- K6O2Se(11-20) slab (P-31m, #162), film 6.9 angstroms in thickness: LDA (remark: doubtful: it includes the strain energy of another functional's geometry) surface energy γ 0.33 J m-2
- Co6NiGe4 (P3m1, #156): GGA-PBEsol N(E) within ~0.4 eV of EF 1.056 states/eV per atom, spin polarisation in the vicinity of the Fermi level -29.90 %, maximum atom-resolved spin moment 1.037 μB
- HfTa3C2 (P63/mmc), neutral Ta interstitial, 48-atom cell: r²SCAN N(E) within ~0.4 eV of EF 0.489 states/eV per atom
- BaZnOS (Pca21), (100) surface, 12.5 Å film: GAM E_vac − E_CBM 2.07 eV
- Pt3Se4Te2 (Cm, #8), two-dimensional crystal, 2-layer slab: rVV10 (remark: doubtful) IP 4.45 eV
- Y3Pt2Si3(110) slab (Cmcm, #63), film 7.8 angstroms in thickness: MACE-MPA-0 (machine-learned potential) surface energy γ 1.57 J m-2
- BaAuSbTe3 (P2_1/m, #11), Bi atom occupying a Te lattice site (next to 1 Au and 2 Sb), 1 of 12 replaced: HSE calculated energy of the lowest unoccupied state relative to the highest occupied state 0.000 eV
- Be2Ru (P63/mmc), neutral Be vacancy (site 1 of 2), 36-atom cell, Be-rich: r²SCAN E_form 2.00 eV
- In3GaSe3S (Pm), sheet, 1 layer: TM (remark: doubtful: it includes the strain energy of another functional's geometry) enthalpy of formation -0.49 eV/atom
- Fe5O8 (C2/m), (110) surface, 14.3 Å film: r²SCAN magnetization M 1.49 μ_B/atom
- L21 NbRu2Al: r²SCAN N(E) within ~0.4 eV of EF 0.080 states/eV per atom
- AgCu5(010) slab (Cmmm, #65), film 10.9 angstroms in thickness: GGA-PBEsol surface energy γ 1.87 J m-2
- W2Mo3S9Se (Cm, #8), two-dimensional crystal, 2-layer slab: TASK (remark: doubtful) E_vac − E_CBM 3.92 eV
- Sc3AsTe2 (C2/c, #15): r²SCAN lattice parameter along the a axis 7.125 Å, unit-cell edge length b 12.17 Å, cell parameter along the c axis 7.013 Å, crystallographic density Dx 5.400 g/cm3, average nearest-neighbor distance 2.780 Å, ∠(a, c) of the conventional cell 109.8 degrees
- Sc5Ga3 (C2/m, #12), In atom occupying a Ga lattice site (site 2 of 2), 1 of 12 replaced: MS0 N(E) within ~0.4 eV of EF 0.816 states/eV per atom
- IrCu(110) slab (P4/nmm, #129), film 7.7 angstroms in thickness: r2SCAN+SOC N(E) within ~0.2 eV of EF 1.014 states/eV per atom
- Ti3TaCoAl5 (P4mm, #99): GGA-PBEsol (remark: without LO-TO splitting) highest Γ-point phonon frequency 369 1/cm
- BaIr2As2 (I4/mmm), (101) surface, 15.4 Å film: optB88-vdW N(E) within ~0.2 eV of EF 0.393 states/eV per atom
- TiMo2SiC4(11-20) slab (P3m1, #156), film 8.3 angstroms in thickness: GGA-PBEsol surface energy γ 1.98 J m-2
- MgHgZn2S4(11-20) slab (R3m, #160), film 3.9 angstroms in thickness: HSEsol calculated lowest direct bandgap 3.559 eV
- Sc3BC3(110) slab (P4/mmm, #123), film 7.0 angstroms in thickness: r²SCAN work function Φ 3.66 eV
- Hf2N2Se(11-20) slab (P6_3/mmc, #194), film 7.2 angstroms in thickness: GGA-PBEsol IP 5.85 eV
- TaPt2 (Immm, #71): BLYP N(E) within ~0.2 eV of EF 0.537 states/eV per atom, average band velocity magnitude at EF 6.056 10⁵ m/s
- Ag4In4Te7Se (P1, #1): MACE-MPA-0 (machine-learned potential) Voigt–Reuss–Hill shear modulus 10.13 GPa, polycrystalline Young's modulus (Hill) 27.61 GPa, highest zone-center phonon frequency of the computed cell 185.6 1/cm, ΔH_mix relative to AgInTe2 (P21) and AgInSe2 (P21) 0.105 meV/atom, Poisson's ratio (Hill) 0.363, polycrystalline longitudinal elastic wave velocity vl 2.898 km s⁻¹